First-principles data

With r2SCAN molecular dynamics, we obtain for the recoil ejection of GeCl from the surface of 2×1 reconstructed Si0.5Ge0.5(100) surface, each dimer atom bearing one H, with Cl substituted for H at a density of 4.9 per square nanometre (single trajectory, E_recoil = 7.038 eV, GeCl kicked collectively along the outward normal, 2 Ge–Ge + 1 Ge–Si bonds to the surface, Ge depth 2.06 Å below the top atom, cell area 1.22 nm², 0 K) a force pulling the GeCl back (at 176.79 fs) of 0.74 eV/Å and a force pulling the GeCl back (at 227.39 fs) of 0.28 eV/Å.